{"compound": "K2PbCl6", "space_group": "P-3m1, #164", "method": "mBEEF", "theoretical band gap [eV]": 1.60}
{"compound": "KLaTe2", "space_group": "R3m, #160", "method": "HSE06 hybrid DFT", "theoretical band gap [eV]": 2.31}
{"compound": "Hf3TaN4", "space_group": "P4/mmm", "method": "optB88-vdW", "theoretical band gap [eV]": 0.00}
{"compound": "SrRhZn", "space_group": "P-6m2, #187", "method": "MS2", "theoretical band gap [eV]": 0.00}